Simulation summary

crystal & system & method & remark & result \\
\hline
gaseous MoCl2(CO)2 & name: dicarbonyldichloromolybdenum & binary-encounter-Bethe (BEB) theory on Hartree-Fock orbitals with an ωB97M-V threshold & not checked against measurements; Hartree-Fock's electronic state may differ from DFT's & electron-impact ionization rate constant (Maxwellian EEDF, T$_{e}$ = 2 eV) 3.8e-16 m³/s; electron-impact ionization rate constant (Maxwellian EEDF, T$_{e}$ = 3 eV) 2.9e-15 m³/s; electron-impact ionization rate constant (Maxwellian EEDF, T$_{e}$ = 5 eV) 1.9e-14 m³/s; electron-impact ionization rate constant (Maxwellian EEDF, T$_{e}$ = 10 eV) 1e-13 m³/s \\
AlMe3 adsorbed on fluorinated rutile GeO2(110), with 5.6 terminal F and 5.6 bridging F per nm² & coverage 0.93 per nm², reacted: split into AlCH3 (on F and O) and C2H6 (unbound), 2 Al-C bonds opened and 1 C-C bond formed & r²SCAN+rVV10 & electrons probably enter the slab's conduction band, so it's sensitive to the cell and method & net Bader charge of the original adsorbate species 1.82 e; vacuum level shift ΔE$_{vac}$ due to adsorption -2.01 eV \\